Computed values

1. NaAg2Bi3ZrS8 (space group C2/m): B1WC (remark: doubtful: it includes the strain energy of another functional's geometry) energy of mixing from Ag3Bi3ZrS8 and Na3Bi3ZrS8 in the R-3m structure 6.034 meV/atom